Relaxed structures from a DFT study of these cases:
- an O vacancy with added SH near the interface of amorphous SiO2 on amorphous InGaZnO4
- an O vacancy near the interface of amorphous SiO2 on amorphous InGaZnO4

They can include metastable forms and reference structures, such as a clean host or a free molecule. Learned potentials proposed many of the starting structures, and made any amorphous part.

A periodic cell (Ga20HIn20O149SSi35Zn20, charge +5), relaxed in r2SCAN:
246
Lattice="11 0 0 0 11 0 0 0 26.3236" pbc="T T T"
O 6.89 4.498 0.03
Si 9.399 10.034 0.114
O 7.726 10.03 0.207
O 4.66 10.231 0.341
O 6.781 1.859 0.438
Zn 8.834 2.048 0.406
Zn 0.533 5.707 0.493
O 1.652 7.36 0.532
O 9.971 0.497 0.587
Ga 6.291 0.116 0.729
O 1.986 2.379 0.702
O 4.68 3.631 0.71
O 1.915 10.26 0.744
In 5.469 5.776 0.972
O 9.629 5.905 1.029
O 6.759 7.44 1.137
O 10.079 8.961 1.132
In 0.872 0.827 1.626
Ga 0.988 8.64 1.84
Zn 2.983 3.628 1.924
In 8.735 7.497 1.901
O 9.214 3.093 2
O 1.156 4.707 2.174
Zn 4.55 9.559 2.53
O 6.156 10.942 2.53
O 4.382 5.512 2.713
Ga 10.748 3.65 2.806
O 2.67 8.558 2.821
O 10.98 7.451 3.065
O 0.605 10.264 3.134
Zn 8 2.36 3.192
O 3.535 0.063 3.327
O 0.562 2.06 3.33
O 3.508 2.937 3.658
O 6.298 2.917 3.706
Zn 3.713 7.124 3.656
O 8.237 8.572 3.656
Zn 0.914 5.918 3.789
Ga 5.486 4.566 3.853
O 7.012 5.684 3.938
Zn 7.423 10.292 3.869
In 5.065 1.258 3.965
O 5.157 8.399 4.107
Ga 2.236 10.023 4.057
O 8.579 0.873 4.288
O 10.35 4.518 4.446
In 10.664 0.663 4.689
Zn 6.817 7.51 4.738
In 10.043 8.222 4.761
O 2.468 6.239 4.915
Ga 2.568 2.248 5.05
In 8.418 5.035 5.298
O 6.227 10.985 5.316
O 1.742 0.652 5.41
O 4.861 4.733 5.593
O 2.66 9.118 5.633
Zn 4.979 9.436 5.841
O 10.692 9.857 5.79
O 8.682 7.05 5.91
O 4.234 1.865 5.99
O 0.277 7.049 6.115
Zn 10.867 3.623 6.244
Ga 3.144 5.035 6.193
O 1.892 3.58 6.301
In 7.846 1.19 6.397
O 10.044 1.845 6.368
O 7.255 3.524 6.429
Ga 1.986 7.602 6.458
Ga 5.381 3.264 6.661
O 6.137 8.013 6.729
O 9.494 4.757 7.171
In 1.975 10.483 7.217
O 3.189 6.453 7.421
Ga 10.064 6.572 7.418
O 8.195 10.308 7.416
Zn 10.032 10.031 7.561
O 4.213 10.062 7.617
Ga 4.463 0.859 7.749
O 6.091 1.665 7.682
Ga 7.457 8.682 7.803
O 4.036 3.901 7.896
Zn 5.19 6.723 7.891
Ga 7.937 3.947 8.242
O 1.618 8.594 8.171
O 2.719 1.24 8.289
Ga 2.339 3.042 8.336
Zn 10.335 1.672 8.382
O 6.782 5.637 8.404
O 8.43 2.092 8.537
O 0.342 10.989 8.499
O 8.91 7.635 8.557
O 0.516 3.212 8.755
O 0.393 6.101 8.771
In 2.272 6.971 9.418
Ga 6.729 1.509 9.489
Ga 7.979 6.378 9.626
O 4.432 7.573 9.565
O 6.826 9.041 9.563
Ga 10.763 4.635 9.679
O 4.986 0.68 9.787
Zn 4.711 4.127 9.786
O 8.898 4.704 9.755
In 4.708 9.593 9.8
O 6.475 3.36 9.852
Zn 0.867 9.653 10.007
O 2.997 3.118 10.172
O 3.57 5.572 10.686
In 2.971 1.163 10.803
In 8.219 9.909 10.812
O 2.751 10.128 10.76
O 10.209 10.441 10.798
O 7.59 0.906 11.034
O 1.334 7.988 11.103
O 6.625 6.283 11.211
O 0.516 4.983 11.362
Ga 4.771 6.826 11.378
O 8.934 6.783 11.393
O 9.66 2.657 11.576
In 7.692 3.171 11.586
Zn 2.371 4.274 11.569
Ga 10.478 0.994 11.805
O 1.176 1.67 11.965
O 4.703 8.585 12.035
S 7.844 6.01 12.301
In 0.202 6.861 12.447
O 6.021 2.878 12.732
Zn 10.655 3.862 12.719
In 2.643 9.019 12.747
O 7.513 9.417 12.716
O 3.647 1.487 12.775
O 4.5 5.957 13.223
O 5.891 0.238 13.374
O 9.792 0.155 13.358
Zn 7.818 0.441 13.365
Si 5.125 1.692 13.422
O 2.393 4.267 13.501
O 2.113 6.941 13.499
O 10.257 8.459 13.497
Ga 5.717 9.318 13.5
O 10.047 5.524 13.695
O 1.239 10.228 13.695
H 5.279 5.68 13.802
Zn 8.409 8.096 13.826
In 1.931 2.041 13.963
Si 3.025 5.688 14.021
Si 10.698 9.946 14.056
O 10.842 2.736 14.248
O 8.122 2.122 14.423
O 4.054 9.406 14.454
O 6.578 7.974 14.636
O 4.901 2.209 14.921
O 6.395 5.309 14.892
Si 9.538 2.53 15.172
In 6.53 3.31 15.338
Si 9.7 5.473 15.298
O 8.577 6.647 15.531
O 3.416 5.694 15.577
Si 6.908 6.686 15.588
O 10.204 9.976 15.603
O 9.009 4.03 15.69
O 2.133 2.071 15.921
O 0.038 5.647 16.143
Si 4.105 9.774 16.064
O 5.458 10.649 16.268
O 9.879 1.51 16.352
O 2.804 10.585 16.53
O 7.94 10.824 16.68
Si 9.554 10.958 16.727
O 4.297 8.447 16.944
Si 2.499 1.082 17.117
O 4.641 3.906 17.064
Si 3.539 5.133 17.103
O 6.447 6.894 17.092
Si 6.52 0.257 17.308
O 6.359 1.94 17.293
O 2.059 4.722 17.595
Si 0.576 5.395 17.664
Si 5.152 7.472 17.904
O 3.825 1.545 17.962
Si 4.994 2.619 18.01
O 4.175 6.202 18.13
O 1.321 1.056 18.197
O 10.134 10.623 18.175
O 0.644 6.87 18.312
O 10.548 4.428 18.444
O 6.311 10.767 18.826
Si 0.028 0.666 19.058
O 5.762 8.204 19.21
O 10.076 1.955 19.311
O 5.417 3.105 19.472
O 2.609 8.053 19.655
Si 10.343 3.479 19.753
Si 1.163 7.322 19.77
Si 5.798 9.681 19.931
O 3.168 4.052 20.409
O 4.268 9.948 20.374
O 0.487 10.996 20.43
O 0.16 8.368 20.487
O 0.694 3.463 20.628
Si 4.732 3.865 20.728
O 9.1 4.029 20.652
O 1.323 5.993 20.667
O 5.359 5.347 20.916
Si 3.322 8.764 20.935
Si 1.792 4.52 21.105
Si 0.64 9.679 21.333
O 6.657 9.755 21.291
O 4.112 7.619 21.776
O 2.167 9.441 21.828
O 4.931 2.998 22.07
Si 5.068 6.374 22.135
Si 8.82 3.918 22.239
O 6.504 6.962 22.547
O 7.518 3.026 22.557
O 1.969 4.556 22.71
O 10.784 9.89 22.66
Si 6.705 10.353 22.82
O 6.031 0.818 22.894
O 10.179 3.361 22.922
O 8.937 8.039 22.877
Si 6.092 2.412 23.024
O 8.6 5.376 22.973
O 8.282 10.59 23.136
Si 7.938 6.838 23.233
O 4.409 5.49 23.357
Si 9.435 9.502 23.39
Si 2.965 4.954 23.903
O 6.036 9.415 23.951
Si 10.598 3.357 24.479
O 5.764 2.84 24.567
O 0.749 2.243 24.735
O 2.396 6.237 24.735
O 3.005 3.609 24.85
O 7.715 6.86 24.861
O 9.778 9.518 24.974
O 10.924 4.821 25.145
O 2.923 8.987 25.102
O 2.999 0.82 25.197
O 9.142 3.078 25.21
Si 2.237 2.276 25.399
In 6.292 8.332 25.612
In 8.753 5.171 25.653
Si 2.836 7.463 25.698
Si 3.119 10.369 25.953
Si 5.95 3.165 26.128
O 4.401 7.183 26.159

A periodic cell (Ga20HIn20O149SSi35Zn20, charge +6, net moment 1 μB), relaxed in HSE06:
246
Lattice="11 0 0 0 11 0 0 0 26.3236" pbc="T T T"
O 6.854 4.497 0.039
Si 9.361 10.03 0.092
O 7.694 10.024 0.205
Zn 8.799 2.05 0.341
O 4.595 10.283 0.34
O 6.743 1.857 0.426
O 9.931 0.499 0.535
Zn 0.517 5.731 0.454
O 1.664 7.368 0.528
Ga 6.248 0.109 0.688
O 1.932 2.355 0.658
O 4.645 3.636 0.691
O 1.876 10.259 0.728
In 5.425 5.776 0.939
O 9.62 5.932 1.034
O 6.765 7.407 1.068
O 10.057 8.984 1.123
In 0.804 0.818 1.573
Ga 1.006 8.66 1.817
O 9.184 3.12 1.932
Zn 2.945 3.558 1.89
In 8.711 7.528 1.857
O 1.131 4.697 2.142
Zn 4.533 9.595 2.534
O 6.132 10.955 2.499
O 4.417 5.553 2.714
Ga 10.711 3.658 2.762
O 2.691 8.588 2.812
O 0.019 7.479 3.047
Zn 7.973 2.392 3.125
O 0.606 10.279 3.12
O 0.492 2.049 3.255
O 3.549 0.073 3.402
O 3.48 2.929 3.644
O 8.238 8.582 3.619
O 6.29 2.939 3.726
Zn 0.948 5.927 3.715
Zn 3.731 7.153 3.655
Ga 5.493 4.596 3.85
Zn 7.441 10.323 3.803
In 5.077 1.28 3.951
O 7.016 5.687 3.965
Ga 2.22 10.034 4.045
O 5.17 8.415 4.141
O 8.574 0.921 4.24
O 10.328 4.502 4.424
In 10.649 0.69 4.648
Zn 6.845 7.523 4.72
In 10.051 8.229 4.709
O 2.46 6.269 4.906
Ga 2.583 2.25 5.061
O 6.265 0.015 5.284
In 8.427 5.035 5.293
O 1.692 0.695 5.423
O 4.836 4.738 5.584
O 2.589 9.165 5.643
O 10.541 9.901 5.742
Zn 5.041 9.475 5.834
O 8.716 7.037 5.857
O 4.237 1.883 5.983
O 0.291 7.126 6.107
Zn 10.866 3.634 6.2
Ga 3.126 5.062 6.166
In 7.854 1.219 6.326
O 10.019 1.862 6.345
O 1.902 3.6 6.304
O 7.253 3.582 6.461
Ga 1.999 7.631 6.456
Ga 5.383 3.292 6.649
O 6.18 8.062 6.79
O 9.513 4.786 7.181
In 1.953 10.517 7.215
O 3.194 6.47 7.413
Ga 10.077 6.604 7.36
Zn 9.987 10.082 7.529
O 8.139 10.438 7.549
O 6.104 1.661 7.606
O 4.229 10.076 7.59
Ga 4.455 0.876 7.713
O 4.056 3.891 7.917
Zn 5.189 6.766 7.892
Ga 7.45 8.786 7.869
O 1.652 8.637 8.202
O 2.715 1.248 8.272
Ga 2.357 3.05 8.34
Ga 7.963 3.98 8.268
Zn 10.353 1.711 8.352
O 8.46 2.166 8.549
O 6.759 5.652 8.47
O 8.949 7.702 8.487
O 0.313 10.995 8.499
O 0.541 3.245 8.777
O 0.408 6.156 8.753
Ga 6.767 1.468 9.342
In 2.27 6.999 9.407
Ga 8.034 6.45 9.512
Ga 10.786 4.694 9.645
O 4.412 7.604 9.593
O 4.985 0.679 9.72
O 6.875 8.957 9.678
Zn 4.731 4.09 9.793
O 8.929 4.817 9.777
In 4.724 9.613 9.76
O 6.493 3.301 9.884
Zn 0.881 9.653 10.009
O 3.012 3.1 10.193
O 3.545 5.575 10.676
In 3.011 1.163 10.827
O 2.793 10.136 10.797
O 7.527 0.783 10.883
O 10.226 10.415 10.866
In 8.242 9.856 10.965
O 1.388 7.984 11.152
O 6.528 6.179 11.312
O 0.492 4.999 11.369
Ga 4.681 6.841 11.388
O 8.741 6.998 11.368
O 9.599 2.593 11.636
In 7.606 2.781 11.594
Zn 2.35 4.275 11.563
Ga 10.518 0.974 11.846
O 1.2 1.673 11.989
O 4.758 8.565 12.086
S 7.737 6.261 12.251
In 0.32 6.849 12.534
Zn 10.587 3.871 12.694
O 3.67 1.434 12.815
O 6.023 2.839 12.813
In 2.701 9.052 12.768
O 7.627 9.421 12.931
O 4.516 5.926 13.24
O 5.949 0.209 13.418
O 9.862 0.157 13.421
Si 5.134 1.631 13.482
O 2.411 4.267 13.508
O 2.183 6.945 13.55
O 10.335 8.456 13.504
Ga 5.768 9.269 13.558
O 10.062 5.547 13.69
Zn 7.874 0.323 13.754
H 5.296 5.632 13.783
O 1.309 10.222 13.769
In 1.95 2.071 13.98
Si 3.061 5.666 14.057
Si 10.771 9.936 14.07
O 10.857 2.759 14.234
Zn 8.579 8.323 14.311
O 8.139 2.112 14.522
O 4.108 9.374 14.485
O 6.637 7.924 14.708
O 6.461 5.25 14.903
O 4.909 2.153 14.971
Si 9.591 2.531 15.198
Si 9.758 5.458 15.297
In 6.51 3.273 15.404
O 3.461 5.657 15.602
Si 6.943 6.612 15.628
O 8.623 6.628 15.564
O 10.098 9.873 15.578
O 9.086 4.025 15.717
O 2.125 1.975 15.93
O 0.096 5.666 16.125
Si 4.149 9.725 16.098
O 9.975 1.445 16.305
O 5.487 10.623 16.296
O 2.842 10.513 16.566
O 7.947 10.862 16.635
Si 9.566 10.932 16.725
O 4.385 8.393 16.948
Si 2.517 1.011 17.134
O 4.642 3.875 17.09
Si 3.559 5.117 17.136
O 6.495 6.797 17.134
Si 6.533 0.25 17.335
O 6.36 1.927 17.333
O 2.071 4.736 17.61
Si 0.589 5.407 17.665
Si 5.212 7.422 17.934
O 3.834 1.504 17.969
Si 4.982 2.593 18.048
O 1.352 0.949 18.22
O 4.209 6.176 18.157
O 10.137 10.58 18.161
O 0.622 6.88 18.308
O 10.553 4.425 18.406
O 6.378 10.729 18.836
Si 0.028 0.63 19.055
O 10.099 1.941 19.22
O 5.83 8.173 19.217
O 5.389 3.086 19.502
O 2.59 8.046 19.637
Si 10.338 3.458 19.703
Si 1.147 7.321 19.769
Si 5.83 9.65 19.937
O 4.287 9.915 20.315
O 3.145 4.046 20.427
O 0.156 8.367 20.494
O 0.407 10.993 20.459
O 0.671 3.456 20.598
O 9.064 3.958 20.572
O 1.301 5.981 20.641
Si 4.704 3.858 20.752
O 5.341 5.336 20.925
Si 3.317 8.764 20.901
Si 1.758 4.513 21.099
Si 0.634 9.674 21.345
O 6.656 9.75 21.306
O 4.088 7.617 21.748
O 2.179 9.478 21.782
O 4.897 2.985 22.084
Si 5.032 6.372 22.13
Si 8.786 3.919 22.163
O 7.485 3.045 22.526
O 6.449 6.973 22.578
O 1.91 4.566 22.703
O 10.812 9.841 22.696
O 8.581 5.41 22.784
O 8.889 8.058 22.832
Si 6.727 10.371 22.821
O 6.042 0.826 22.891
O 10.138 3.385 22.875
Si 6.08 2.417 23.019
O 8.309 10.613 23.097
Si 7.926 6.824 23.167
O 4.349 5.489 23.334
Si 9.425 9.493 23.372
Si 2.915 4.952 23.889
O 6.076 9.452 23.974
Si 10.547 3.39 24.431
O 5.753 2.847 24.559
O 0.69 2.271 24.697
O 2.367 6.232 24.739
O 2.958 3.602 24.825
O 7.742 6.801 24.801
O 9.718 9.48 24.963
O 10.866 4.843 25.117
O 2.9 8.991 25.088
O 2.921 0.81 25.153
O 9.095 3.111 25.164
Si 2.176 2.271 25.355
In 6.329 8.274 25.548
In 8.726 5.165 25.695
Si 2.829 7.469 25.677
Si 3.077 10.378 25.931
Si 5.919 3.167 26.12
O 4.4 7.185 26.112

A periodic cell (Ga20HIn20O149SSi35Zn20, charge +5), relaxed in HSE06:
246
Lattice="11 0 0 0 11 0 0 0 26.3236" pbc="T T T"
O 6.855 4.507 0.031
Si 9.362 10.034 0.098
O 7.695 10.034 0.201
O 4.617 10.279 0.313
O 6.741 1.864 0.42
Zn 8.798 2.056 0.359
O 9.935 0.502 0.537
Zn 0.512 5.738 0.468
O 1.656 7.379 0.528
Ga 6.25 0.118 0.7
O 1.95 2.355 0.66
O 4.646 3.647 0.684
O 1.894 10.264 0.72
In 5.431 5.783 0.953
O 9.612 5.94 1.031
O 6.761 7.42 1.081
O 10.05 8.985 1.131
In 0.82 0.814 1.57
Ga 1.005 8.659 1.839
O 9.168 3.124 1.948
Zn 2.949 3.569 1.897
In 8.709 7.531 1.874
O 1.126 4.694 2.139
O 6.137 10.944 2.506
Zn 4.548 9.574 2.561
O 4.409 5.547 2.718
Ga 10.709 3.651 2.76
O 2.691 8.578 2.817
O 0.009 7.469 3.057
O 0.619 10.271 3.1
O 0.479 2.038 3.245
Zn 7.975 2.373 3.153
O 3.554 0.059 3.386
O 3.468 2.918 3.642
O 8.237 8.578 3.636
O 6.271 2.933 3.674
Zn 0.93 5.91 3.736
Zn 3.717 7.143 3.678
Zn 7.432 10.316 3.835
Ga 5.494 4.59 3.852
In 5.069 1.276 3.957
O 7.014 5.687 3.956
O 5.168 8.403 4.145
Ga 2.222 10.035 4.056
O 8.571 0.906 4.261
O 10.336 4.502 4.415
In 10.65 0.68 4.649
In 10.043 8.207 4.734
Zn 6.84 7.516 4.756
O 2.445 6.251 4.916
Ga 2.583 2.246 5.069
O 6.246 0.017 5.296
In 8.432 5.036 5.276
O 1.708 0.674 5.4
O 4.834 4.729 5.583
O 2.599 9.137 5.638
O 10.627 9.877 5.717
O 8.692 7.038 5.872
Zn 5.028 9.463 5.851
O 4.239 1.877 5.977
O 0.262 7.098 6.141
Zn 10.867 3.617 6.21
Ga 3.124 5.048 6.185
O 10.037 1.842 6.346
O 1.891 3.59 6.291
In 7.844 1.204 6.372
O 7.25 3.536 6.4
Ga 1.977 7.616 6.471
Ga 5.376 3.281 6.654
O 6.161 8.037 6.776
O 9.502 4.767 7.144
In 1.959 10.497 7.21
O 3.183 6.458 7.418
Ga 10.05 6.581 7.414
O 8.178 10.34 7.423
Zn 10.018 10.062 7.491
O 4.212 10.08 7.593
Ga 4.442 0.877 7.737
O 6.074 1.681 7.653
O 4.026 3.892 7.9
Zn 5.202 6.73 7.893
Ga 7.451 8.729 7.865
O 2.695 1.245 8.246
Ga 7.968 3.96 8.199
O 1.646 8.614 8.188
Ga 2.335 3.037 8.346
Zn 10.332 1.686 8.367
O 6.777 5.599 8.415
O 8.416 2.121 8.496
O 8.875 7.614 8.548
O 0.313 10.976 8.486
O 0.519 3.224 8.757
O 0.395 6.122 8.773
Ga 6.702 1.526 9.43
In 2.276 6.991 9.417
Ga 7.987 6.342 9.625
O 4.438 7.59 9.571
O 6.828 9.108 9.607
O 4.945 0.691 9.749
O 8.917 4.689 9.729
Ga 10.776 4.654 9.672
Zn 4.701 4.118 9.782
In 4.695 9.609 9.77
O 6.447 3.339 9.912
Zn 0.857 9.663 10.023
O 2.985 3.096 10.184
O 3.578 5.582 10.681
O 2.763 10.135 10.78
O 10.204 10.458 10.845
In 2.997 1.162 10.856
In 8.202 9.966 10.887
O 7.532 0.916 10.95
O 1.347 7.978 11.114
O 6.642 6.291 11.214
O 0.51 4.966 11.371
Ga 4.788 6.827 11.37
O 8.945 6.756 11.381
In 7.67 3.032 11.592
Zn 2.371 4.291 11.563
O 9.642 2.596 11.655
Ga 10.512 0.965 11.901
O 1.21 1.64 12.038
O 4.708 8.565 12.061
S 7.857 5.998 12.281
In 0.228 6.845 12.461
Zn 10.624 3.851 12.734
O 3.7 1.495 12.805
In 2.664 8.992 12.755
O 7.541 9.412 12.781
O 6.101 2.856 12.875
O 4.526 5.935 13.231
O 9.822 0.098 13.435
O 5.94 0.213 13.428
Si 5.163 1.655 13.487
O 2.431 4.257 13.504
O 2.143 6.917 13.494
O 10.269 8.406 13.535
Ga 5.732 9.278 13.522
Zn 7.864 0.328 13.681
O 10.07 5.514 13.708
O 1.258 10.139 13.725
H 5.297 5.665 13.808
Zn 8.415 8.01 13.813
In 1.981 2.093 14.002
Si 3.056 5.677 14.03
Si 10.728 9.877 14.11
O 10.871 2.728 14.271
O 8.165 2.083 14.546
O 4.084 9.393 14.474
O 6.584 7.926 14.651
O 6.413 5.276 14.931
O 4.918 2.161 14.982
Si 9.599 2.52 15.235
In 6.548 3.286 15.328
Si 9.734 5.465 15.309
O 8.594 6.62 15.537
O 3.432 5.68 15.585
Si 6.93 6.654 15.61
O 9.078 4.021 15.727
O 10.235 9.924 15.657
O 2.134 2.018 15.954
O 0.068 5.683 16.145
Si 4.146 9.752 16.081
O 5.498 10.626 16.292
O 9.97 1.474 16.38
O 2.845 10.551 16.552
O 7.973 10.854 16.663
Si 9.593 10.936 16.757
O 4.348 8.424 16.95
Si 2.522 1.037 17.145
O 4.62 3.886 17.083
Si 3.552 5.134 17.116
O 6.494 6.875 17.117
Si 6.55 0.257 17.324
O 6.366 1.932 17.323
O 2.065 4.764 17.611
Si 0.583 5.43 17.67
Si 5.197 7.455 17.916
O 3.84 1.518 17.984
Si 4.993 2.606 18.023
O 4.212 6.194 18.134
O 1.356 0.968 18.234
O 10.129 10.602 18.219
O 0.624 6.9 18.323
O 10.556 4.449 18.43
O 6.37 10.746 18.833
Si 0.038 0.651 19.08
O 5.799 8.192 19.219
O 10.113 1.963 19.268
O 5.401 3.106 19.482
O 2.601 8.074 19.644
Si 10.346 3.485 19.724
Si 1.159 7.346 19.774
Si 5.829 9.67 19.931
O 4.294 9.941 20.347
O 3.156 4.06 20.43
O 0.443 0.02 20.486
O 0.169 8.389 20.504
O 0.679 3.49 20.619
O 9.075 3.994 20.598
Si 4.719 3.864 20.735
O 1.327 6.012 20.657
O 5.351 5.343 20.924
Si 3.329 8.778 20.914
Si 1.776 4.54 21.104
O 6.668 9.76 21.297
Si 0.65 9.691 21.358
O 4.098 7.622 21.754
O 2.19 9.478 21.808
O 4.915 2.988 22.068
Si 5.045 6.377 22.128
Si 8.796 3.927 22.185
O 7.498 3.045 22.534
O 6.466 6.975 22.566
O 1.927 4.584 22.708
O 10.821 9.851 22.708
O 8.585 5.406 22.843
O 8.906 8.056 22.842
Si 6.733 10.37 22.815
O 6.051 0.828 22.897
O 10.147 3.386 22.891
Si 6.087 2.421 23.016
O 8.315 10.611 23.099
Si 7.929 6.835 23.185
O 4.367 5.498 23.339
Si 9.433 9.496 23.379
Si 2.933 4.96 23.894
O 6.083 9.441 23.959
Si 10.557 3.395 24.446
O 5.755 2.857 24.554
O 0.702 2.277 24.706
O 2.381 6.235 24.749
O 2.971 3.605 24.822
O 7.732 6.826 24.816
O 9.723 9.485 24.97
O 2.936 0.816 25.145
O 10.873 4.851 25.125
O 2.908 8.992 25.084
O 9.106 3.115 25.181
Si 2.191 2.275 25.358
In 6.316 8.3 25.566
In 8.726 5.177 25.687
Si 2.83 7.476 25.686
Si 3.092 10.382 25.925
Si 5.921 3.176 26.116
O 4.398 7.195 26.13

A periodic cell (Ga20HIn20O149SSi35Zn20, charge +4, net moment 1 μB), relaxed in HSE06:
246
Lattice="11 0 0 0 11 0 0 0 26.3236" pbc="T T T"
Si 9.341 10.054 0.1
O 4.737 10.257 0.094
O 7.649 9.932 0.211
O 6.763 1.867 0.446
Zn 8.915 2.105 0.444
O 9.816 0.501 0.483
O 1.58 7.447 0.483
O 4.681 3.699 0.593
Zn 0.442 5.788 0.551
Ga 6.29 0.123 0.702
O 2.161 2.45 0.724
O 2.088 10.358 0.806
In 5.391 5.765 0.865
O 9.528 6.019 0.968
O 6.575 7.471 1.119
O 10.027 9.001 1.16
In 8.562 7.592 1.737
Ga 0.958 8.711 1.81
Zn 3.037 3.821 1.931
O 9.165 3.189 2.054
In 1.881 0.952 2.158
O 1.111 4.703 2.168
O 6.042 10.804 2.486
Zn 4.616 9.384 2.603
O 4.344 5.385 2.665
Ga 10.767 3.564 2.802
O 2.787 8.434 2.79
O 0.114 7.445 3.036
O 0.743 10.199 3.144
Zn 7.897 2.366 3.15
O 6.075 2.809 3.275
O 3.485 10.941 3.329
O 0.521 1.99 3.377
O 3.189 2.551 3.471
O 8.188 8.523 3.571
Zn 3.737 6.978 3.704
Ga 5.551 4.481 3.778
Zn 0.92 5.873 3.826
Zn 7.436 10.277 3.771
O 7.012 5.594 3.877
In 5.013 1.198 3.996
Ga 2.276 9.765 4.084
O 8.555 0.85 4.157
O 5.176 8.253 4.231
O 10.418 4.452 4.463
In 10.617 0.568 4.619
In 10.019 8.139 4.614
Zn 6.893 7.406 4.706
O 2.497 6.123 4.971
Ga 2.507 2.15 5.133
In 8.461 4.877 5.182
O 6.244 10.926 5.273
O 1.645 0.551 5.458
O 4.8 4.544 5.472
O 8.714 6.882 5.725
O 2.697 9.049 5.686
O 10.298 9.818 5.683
O 7.321 3.222 5.795
O 4.178 1.777 5.916
Zn 5.065 9.38 5.895
O 0.321 7.087 6.012
Zn 10.807 3.505 6.244
In 7.833 1.184 6.251
O 1.831 3.507 6.311
Ga 3.171 4.911 6.269
O 9.986 1.739 6.366
Ga 2.038 7.519 6.47
Ga 5.699 3.554 6.778
O 6.255 8.013 6.87
O 9.45 4.729 7.182
Ga 10.099 6.516 7.237
In 1.988 10.478 7.248
O 3.271 6.415 7.429
Zn 9.968 9.861 7.539
Ga 4.463 0.988 7.644
O 6.102 1.845 7.635
O 4.266 10.148 7.578
O 8.096 10.531 7.662
O 3.926 3.853 7.864
O 6.437 4.977 7.863
Zn 5.263 6.665 7.885
Ga 7.503 8.825 7.888
O 1.738 8.578 8.147
O 9.224 7.881 8.221
O 2.706 1.23 8.3
Zn 10.261 1.612 8.383
Ga 2.272 3.013 8.358
Ga 8.01 4.178 8.496
O 0.27 10.893 8.452
O 0.486 6.102 8.631
O 8.455 2.385 8.66
O 0.452 3.205 8.801
Ga 6.781 1.569 9.396
In 2.303 6.988 9.397
O 4.564 7.651 9.54
Ga 10.786 4.738 9.614
O 5.009 0.682 9.708
Zn 4.703 4.104 9.733
O 8.935 5.293 9.723
In 4.522 9.675 9.715
O 7.315 8.576 9.752
Ga 8.632 7.146 9.893
O 6.44 3.335 10.066
Zn 0.839 9.733 10.074
O 2.979 3.138 10.202
O 3.545 5.645 10.629
O 2.728 10.218 10.764
O 7.522 0.799 10.902
In 2.969 1.228 10.882
O 10.293 10.631 10.893
O 1.429 8.039 11.085
In 8.376 9.905 11.081
O 6.495 6.082 11.202
O 0.467 5.05 11.321
Ga 4.767 6.872 11.343
O 9.353 7.723 11.424
Zn 2.319 4.359 11.544
O 9.538 2.651 11.7
In 7.522 2.801 11.802
Ga 10.492 1.077 12.011
O 4.675 8.604 12.043
O 1.179 1.798 12.057
S 7.457 5.578 12.35
In 0.155 6.993 12.4
Zn 10.573 3.933 12.7
In 2.637 9.021 12.782
O 3.594 1.312 12.883
O 7.545 9.445 12.918
O 5.897 2.77 12.999
O 4.447 5.964 13.218
O 9.783 0.104 13.501
O 5.91 0.16 13.546
O 2.381 4.278 13.49
O 2.078 6.951 13.492
Zn 8.445 7.813 13.481
Ga 5.708 9.235 13.535
Si 5.025 1.52 13.601
O 10.08 5.573 13.676
O 1.243 10.227 13.708
H 5.21 5.706 13.796
O 10.314 8.416 13.769
Zn 7.838 0.201 14.003
In 1.913 2.124 14.037
Si 2.981 5.709 14.02
O 10.787 2.74 14.235
Si 10.74 9.919 14.193
O 8.08 2.135 14.537
O 6.492 7.798 14.492
O 4.032 9.359 14.487
O 6.341 5.23 14.98
O 4.746 2.05 15.082
Si 9.521 2.596 15.22
In 6.37 3.246 15.309
Si 9.721 5.53 15.266
O 8.548 6.652 15.447
Si 6.896 6.647 15.544
O 3.375 5.678 15.574
O 9.058 4.098 15.691
O 10.364 10.081 15.767
O 1.994 2.02 16.001
O 0.029 5.745 16.149
Si 4.074 9.732 16.086
O 5.454 10.566 16.299
O 9.861 1.6 16.423
O 2.792 10.564 16.549
O 7.934 10.896 16.494
Si 9.557 0.044 16.772
O 6.471 6.953 17.044
O 4.252 8.414 16.972
O 4.551 3.856 17.068
Si 3.509 5.13 17.102
Si 2.425 1.029 17.17
Si 6.527 0.238 17.27
O 6.29 1.899 17.302
O 2.021 4.787 17.612
Si 0.549 5.485 17.667
Si 5.172 7.456 17.884
O 3.743 1.518 18.013
Si 4.923 2.579 18.019
O 4.222 6.167 18.107
O 1.255 0.905 18.259
O 0.646 6.959 18.306
O 9.925 10.726 18.287
O 10.513 4.539 18.462
O 6.452 10.706 18.774
Si 10.927 0.702 19.139
O 5.792 8.178 19.187
O 10.068 2.059 19.323
O 5.389 3.088 19.457
O 2.642 8.138 19.607
Si 1.215 7.385 19.75
Si 10.319 3.582 19.764
Si 5.884 9.656 19.889
O 4.362 9.982 20.319
O 3.15 3.973 20.426
O 0.31 0.044 20.539
O 0.217 8.403 20.503
O 0.669 3.548 20.622
O 1.434 6.039 20.6
Si 4.721 3.847 20.723
O 9.099 4.127 20.69
O 5.277 5.358 20.871
Si 3.366 8.843 20.882
Si 1.806 4.558 21.088
O 6.756 9.751 21.226
Si 0.651 9.711 21.372
O 4.111 7.674 21.73
O 2.223 9.581 21.742
O 4.985 3.001 22.059
Si 5.033 6.399 22.085
Si 8.838 3.956 22.278
O 7.563 3.019 22.541
O 6.497 6.932 22.452
O 1.944 4.626 22.685
O 6.109 0.81 22.828
O 8.921 8.011 22.85
O 10.871 9.768 22.758
Si 6.79 10.348 22.754
Si 6.144 2.398 23.003
O 10.204 3.421 22.951
O 8.558 5.383 23.055
O 8.368 10.578 23.069
Si 7.878 6.86 23.235
O 4.37 5.547 23.32
Si 9.457 9.445 23.406
O 6.112 9.376 23.83
Si 2.931 5.013 23.884
O 5.812 2.809 24.54
Si 10.598 3.426 24.522
O 2.346 6.303 24.685
O 0.748 2.332 24.81
O 2.989 3.668 24.811
O 7.6 6.907 24.846
O 9.693 9.404 24.995
O 2.984 0.876 25.14
O 2.847 9.049 25.051
O 9.138 3.149 25.225
O 10.903 4.898 25.166
Si 2.253 2.332 25.418
In 8.719 5.225 25.597
In 6.17 8.415 25.581
Si 2.759 7.529 25.652
Si 3.146 10.425 25.883
Si 5.981 3.171 26.098
O 4.312 7.223 26.117
O 6.893 4.521 26.313
